Computed values

Q: What does MACE-MPA-0+D3(BJ) (machine-learned potential) give for indium gallium aluminum arsenide (In2Ga2AlAs5) (Imm2)?
A: The E_form is -0.3 eV/atom.

Q: What does SevenNet-0 (machine-learned potential) give for BaInGeH (P3m1)?
A: The E_form is -0.5 eV/atom.

Task: estimate the PET-MAD-S 1.6 (machine-learned potential) result for Ti2Ru3PtAl2 (I-4m2).
Answer: E_form -1.0 eV/atom

Task: estimate the TM result for CdSnAsSb (Cc) (remark: doubtful: it includes the strain energy of another functional's geometry).
Answer: E_form 0.0 eV/atom

Task: estimate the DFT-LDA result for SrCu2Ga intermetallic (C2/m).
Answer: E_form -0.3 eV/atom

Task: estimate the r²SCAN result for ordered Al0.375In0.625 (Amm2).
Answer: E_form 0.2 eV/atom

Q: What does r2SCAN+D3(BJ) give for magnesium zinc sulfide (Mg3Zn4S7) (R3m) (remark: doubtful: it includes the strain energy of another functional's geometry)?
A: The E_form is -1.3 eV/atom.

Q: What does OFR2 give for Ba3CaN2O (P4/mmm) (remark: doubtful: it includes the strain energy of another functional's geometry)?
A: The E_form is -1.1 eV/atom.

Q: What does GGA-PBEsol give for SnSiGe2 (Pmn21)?
A: The E_form is 0.1 eV/atom.

Q: What does LAK give for Ba4AsBr5 (Immm) (remark: doubtful: it includes the strain energy of another functional's geometry)?
A: The E_form is -2.3 eV/atom.

Task: estimate the PET-OMAD-S (machine-learned potential) result for calcium gold antimonide (CaAu4Sb2) (R-3m).
Answer: E_form -0.3 eV/atom

Q: What does r²SCAN give for Pt2CuGa2 (P-3m1)?
A: The E_form is -0.5 eV/atom.